DFT results

| compound | case | functional | remark | result |
|---|---|---|---|---|
| hydroxylated bixbyite In₂O₃(111) surface bearing 3.4 bridging OH/nm², after 3.4 OH/nm² were substituted by Cl | simulation cell with a 1.78 nm² cross-section parallel to the surface | r2SCAN+rVV10 | from a provisional projection | Cl-In ICOHP (avg.), added Cl attached to 2 In -3.01 eV; ICOBI_avg (Cl–In) for added Cl with 2 Cl–In bonds 0.41 |
| clean InP(110) surface after uptake of 2.7 Cl atoms/nm² | simulation cell with a 1.47 nm² cross-section parallel to the surface | r2SCAN+rVV10 | a rebuilt layer, which a real surface needn't reach; from a provisional projection | Cl-In ICOHP (avg.), added Cl attached to 1 In -5.42 eV; ICOBI_avg (Cl–In) for added Cl with 1 Cl–In bonds 0.81 |